First-principles data

Calculations on orthorhombic AlAs3Ga2 [#36] with PET-MAD-S 1.6+D3(BJ) (machine-learned potential) yield a G_Hill of 40.24 GPa, a VRH Young's modulus of 101.2 GPa, an isotropic Poisson ratio (VRH) of 0.257, an estimated Vickers hardness (empirical correlation) of 6.076 GPa, a speed of sound (longitudinal, polycrystalline) of 5.062 km s⁻¹ and a S-wave velocity of the polycrystalline material of 2.893 km s⁻¹.
Calculations on Ni3RuGeSi [Pmn21] with MACE-MPA-0 (machine-learned potential) yield a G_Hill of 56.84 GPa, a VRH Young's modulus of 155.3 GPa, a highest Gamma-point phonon wavenumber of the calculated cell of 352.4 cm⁻¹ and an energy relative to the composition-weighted average of Ni4GeSi and Ru4GeSi in their Pmn21 forms of 2.406 meV/atom.
Calculations on tetragonal ordered Zn0.25Cd0.75Se [#121] with MACE-MPA-0+D3(BJ) (machine-learned potential) (remark: doubtful: it relaxed to a cell whose proportions differ from the given one's by over 8%) yield a G_Hill of 11.20 GPa, a VRH Young's modulus of 28.48 GPa and an energy relative to the composition-weighted average of ZnSe and CdSe in their P4/nmm forms of 18.14 meV/atom.
Calculations on monoclinic ordered BiSbSe0.5Te2.5 [#8] with PET-OMAD-S (machine-learned potential) yield a G_Hill of 16.24 GPa and a VRH Young's modulus of 41.78 GPa.
Calculations on CuAu-ordered silver indium selenide with r²SCAN yield a G_Hill of 13.71 GPa, a VRH Young's modulus of 37.79 GPa, an elastic stiffness c11 of 77.28 GPa, an elastic stiffness c12 of 31.01 GPa, an elastic stiffness c13 of 45.42 GPa and an elastic stiffness c33 of 65.78 GPa.
With r²SCAN, we obtain for tetragonal ordered Hf0.5Zr0.5GeO4 [#82] a G_Hill of 101.3 GPa, a VRH Young's modulus of 265.5 GPa, an elastic stiffness c11 of 431.7 GPa, an elastic stiffness c12 of 181.4 GPa, an elastic stiffness c13 of 142.2 GPa and an elastic stiffness c33 of 331.4 GPa.
With PBE+D3(BJ), we obtain for cubic Ba2ClNaO6 [#225] a G_Hill of 58.67 GPa, a VRH Young's modulus of 146.2 GPa, an elastic stiffness c11 of 167.1 GPa, an elastic stiffness c12 of 60.29 GPa, an elastic stiffness c44 of 62.49 GPa and a highest Gamma-point phonon wavenumber of the calculated cell of 606.7 cm⁻¹.
Calculations on orthorhombic As2CoIrPd2 [#31] with PET-OMat-S (machine-learned potential) yield a G_Hill of 38.71 GPa and a VRH Young's modulus of 107.5 GPa.
Calculations on orthorhombic NiPt4Y [#65] with PET-OMat-S (machine-learned potential) yield a G_Hill of 67.49 GPa, a VRH Young's modulus of 179.5 GPa, a highest Gamma-point phonon wavenumber of the calculated cell of 275.8 cm⁻¹, an energy relative to the composition-weighted average of YNi5 and YPt5 in their P6/mmm forms of -54.79 meV/atom, an isotropic Poisson ratio (VRH) of 0.330 and a speed of sound (longitudinal, polycrystalline) of 4.239 km s⁻¹.
With PET-OMAD-S (machine-learned potential), we obtain for TaNbCN [Cm] a G_Hill of 165.3 GPa, a VRH Young's modulus of 415.6 GPa, a highest Gamma-point phonon wavenumber of the calculated cell of 599.2 cm⁻¹ and an energy relative to the composition-weighted average of TaNbN2 and TaNbC2 in their Pmm2 forms of -46.88 meV/atom.
Calculations on trigonal Al2GaIn9N12 [#157] with PET-OMat-S (machine-learned potential) yield a G_Hill of 61.43 GPa, a VRH Young's modulus of 159.0 GPa, a highest Gamma-point phonon wavenumber of the calculated cell of 692.3 cm⁻¹ and an energy relative to the composition-weighted average of In3AlN4 and In3GaN4 in their P3m1 forms of -1.302 meV/atom.
With MACE-MPA-0 (machine-learned potential), we obtain for tetragonal ordered Ta0.5Nb0.5C [#123] a G_Hill of 199.2 GPa, a VRH Young's modulus of 504.9 GPa, an elastic stiffness c11 of 617.5 GPa, an elastic stiffness c12 of 288.1 GPa, an elastic stiffness c13 of 185.2 GPa and an elastic stiffness c33 of 707.6 GPa.